Calculated properties

formula, system, method, remark, result
CH3-passivated Si(111) with one CH3 per outermost Si atom, "etch step (*Si)3Si(CH3) + HF(g) + HF(g) → (*Si)3SiF + CH4(g) + HF(g) (HF replacing CH3, with a second HF as the proton's relay), 1.15 nm² cell", HSE06-D3(BJ)//r2SCAN+rVV10 with a ωB97M-V cluster correction, r2SCAN+rVV10 missed its lab check on barriers; a lower path may exist, activation barrier (from the adsorbed state) 2.35 eV; transition-state energy (relative to the separated reactants) 1.91 eV; reverse barrier (from the adsorbed products) 3.70 eV
a-SiO2 with a free-OH surface coverage of 1.4 groups/nm², "etch step (*O)3Si(OH) + HF(g) → (*O)2SiF(OH) + *OH (HF breaking the Si-O back bond), at the Si that starts bonded to O at 1.62, O at 1.63, O at 1.65 and O at 1.66 Å, whose 1.66 Å bond breaks, 1.45 nm² cell", RPBE//r2SCAN+rVV10, "r2SCAN+rVV10 missed its lab check on barriers; one patch of a glass that a learned potential made; one site of one small amorphous model; the surface is metastable, as it has a lower form", activation barrier (from the adsorbed state) 0.98 eV
β-Si3N4(0001) slab capped with 6.0 NH2/nm² and 6.0 NH/nm², "etch step (*N)2SnF2 + HF(g) + H2O(g) → (*N)SnF3···*NH + H2O(g) (HF adding across the Sn-N back bond, with H2O as the proton's relay; once the site has reacted with 1 HF; Sn in place of the reacting Si atom; the site also has a dative bond to *NH2), 1.50 nm² cell", r2SCAN+rVV10, this method missed its lab check on barriers; a proton is already shared or passed in the adsorbed state, activation barrier (from the adsorbed state) 0.62 eV
otherwise H-covered Ge(001)-2×1, "reaction GeH2* → Ge* + H2(g) (elimination from an adsorbed fragment; the group's H leaves with one of its own H atoms) bridging neighbouring atoms of two dimers in one row (Ge and Ge), 2.56 nm² cell", ωB97M-V//r2SCAN+rVV10 with a CCSD(T) cluster correction, not checked against measurements, activation barrier 1.78 eV; reverse barrier (from the adsorbed products) 1.22 eV